DFT results

Formula & Symmetry & System & Theory & Lattice thermal conductivity along the a axis within a single 100 nm grain [W/m-K] & κL along b in a single 100 nm grain [W/m-K] & Grain-interior phonon thermal conductivity parallel to c at 100 nm grain size [W/m-K] \\
\hline
Sr2Fe2O5 & Ima2 & at 300 K & r2SCAN+U & 1.6 & 1.7 & 1.9 \\
dysprosium rhenium oxide Dy₃ReO₇ & C222₁ & evaluated at temperature T = 300 K & r2SCAN meta-GGA & 1.8 & 2.1 & 2.9 \\
FeSbO2F2 & C2/c & at 300 K & r2SCAN+U & 5.5 & 3.0 & 4.7 \\
MgPTe₃ & C2/m & evaluated at temperature T = 600 K & r2SCAN+rVV10 & 1.2 & 1.1 & 0.33 \\
barium magnesium silicide BaMg₅Si₃ & Cmcm & evaluated at temperature T = 300 K & r2SCAN meta-GGA & 1.9 & 1.2 & 1.3 \\
strontium yttrium copper sulfide SrYCuS₃ & Pnma & evaluated at temperature T = 300 K & r2SCAN meta-GGA & 1.4 & 3.1 & 1.1 \\
CuSm₃SiS₇ & P6₃ & evaluated at temperature T = 600 K & r2SCAN meta-GGA & 0.93 & 0.93 & 1.3 \\
platinum pyrophosphate (PtP₂O₇) & P2₁/c & evaluated at temperature T = 300 K & r2SCAN meta-GGA & 3.6 & 3.8 & 4.9 \\